Simulation summary

hydroxylated rutile SnO2(110), with 4.7 terminal OH and 4.7 bridging OH per nm², N atom (in H3N2; bonded to H and N, and to Sn of the surface; accepting 2 H bonds from O) of the adsorbed product of the step OH* + N2H4 → NHNH2* + H2O, coverage 0.78 per nm² / PBEsol ΔSCF on r²SCAN+rVV10 geometries (remark: not checked against measurements; the product may have lower forms) / core-level N 1s binding-energy shift (relative to N bonded to 2 H and N in gaseous N2H4): -1.90 eV
SiO$_2$ on polar-face Al$_{0.25}$Ga$_{0.75}$N, N atom (bonded to 1 Si at 1.89 Å, 1 Al at 1.96 Å and 2 Ga at 1.97 Å; bonded to the added Si; 1.3 Å into the Al0.25Ga0.75N from the interface at the metal face (0001) of Al0.25Ga0.75N) at a Ga dangling bond (backed by three N) with Si in place of the Ga (charge 0; 0.5 Å into the Al0.25Ga0.75N from the interface at the metal face (0001) of Al0.25Ga0.75N) in a stack / PBEsol ΔSCF on HSE06 geometries (remark: atoms' shifts narrowly missed their lab check; one small model of the interface) / core-level N 1s binding-energy shift (relative to the mean line inside the Al0.25Ga0.75N without the defect): -0.02 eV / initial-state part of the N 1s shift (relative to the mean line inside the Al0.25Ga0.75N without the defect): -0.03 eV / final-state (screening) part of the N 1s shift (relative to the mean line inside the Al0.25Ga0.75N without the defect): 0.01 eV
wurtzite AlN (P63mc), Sc on Al's site next to Y on Al's site, charge 0, atom: N with 2 Al at 1.84 Å, 1 Sc at 2.04 Å and 1 Y at 2.16 Å, 2.0 Å from the defect / PBEsol ΔSCF on r²SCAN geometries (remark: such values missed their lab check) / core-level N 1s binding-energy shift (relative to the perfect crystal): -0.68 eV
h-boron nitride (P6$_3$/mmc, #194), hydrogen at an interstitial site adjacent to a nitrogen-on-boron antisite defect, at the measured lattice, charge +1, atom: N with 1 H at 1.05 Å and 3 N at 1.47 Å, part of the defect / HSE06 ΔSCF on r²SCAN geometries (remark: such values missed their lab check) / core-level N 1s binding-energy shift (relative to the perfect crystal): 7.73 eV